Simulation summary

Task: estimate the transition-state theory on optB88-vdW//r2SCAN+rVV10 result for tetrakis(dimethylamido)hafnium adsorbed on a full inhibitor layer of (diethylamino)trimethylsilane (bound by SiMe3(NEt2) + H* → SiC3H9* + C4H11N; 2.5 per nm²), less one molecule per cell, on a-HfO<sub>2</sub> slab with 6.7 surface OH per nm² (1.19 nm² slab cell, gas phase at 10 Pa) (remark: not checked against measurements; one patch of a glass that a learned potential made; with estimated vibrations).
Answer: log10 θ<sub>eq</sub> of the intact molecule at 250 °C, neglecting reactions -3.3

Task: estimate the transition-state theory on HSE06-D3(BJ)//r2SCAN+rVV10 result for bis(ethylbenzene)molybdenum adsorbed on a full inhibitor layer of (dimethylamino)trimethylsilane (bound by SiMe3(NMe2) + H* → SiC3H9* + C2H7N; 2.8 per nm²), less one molecule per cell, on a-SiO<sub>2</sub> slab with 4.1 surface OH per nm² (1.45 nm² slab cell, gas phase at 10 Pa) (remark: not checked against measurements; one patch of a glass that a learned potential made; the slab has a lower form; with estimated vibrations).
Answer: log10 θ<sub>eq</sub> of the intact molecule at 250 °C, neglecting reactions -6.4

Task: estimate the transition-state theory on rev-vdW-DF2//r2SCAN+rVV10 result for HfI4 adsorbed on a-Ta<sub>2</sub>O<sub>5</sub> slab with 4.7 surface OH per nm² (1.27 nm² slab cell, gas phase at 10 Pa) (remark: not checked against measurements; includes a surface proton's move; one patch of a glass that a learned potential made; the slab has a lower form).
Answer: log10 θ<sub>eq</sub> of the intact molecule at 250 °C, neglecting reactions 0.0

Q: What does transition-state theory on HSE06-D3(BJ)//r2SCAN+rVV10 give for H2O adsorbed on a full inhibitor layer of acetic acid (bound by AcOH + OH* → C2H3O2* + H2O; 4.5 per nm²) on hydroxylated monoclinic ZrO2(-111), with 4.5 bridging OH per nm² (1.33 nm² cell, gas at 10 Pa) (remark: r2SCAN+rVV10 missed its lab check on layers' densities and losses)?
A: The log10 θ<sub>eq</sub> of the intact molecule at 250 °C, neglecting reactions is -1.9.